DFT results

Crystal	Space group	Theory	Result	experiment
Ti3V2O9	C2/c	HSE06	calculated smallest valence-to-conduction band separation at the same k-point 2.35 eV; mass density 4.50 g/cm3; energy above the lowest-energy combination of other phases 30 meV per atom	density = 4.48 g/cm³ (schreyerite, calculated from X-ray cell)
cubic Ba2InTaO6 (barium indium tantalate)	Fm-3m	HSE06	calculated smallest valence-to-conduction band separation at the same k-point 5.93 eV; calculated band gap with SOC 5.84 eV	-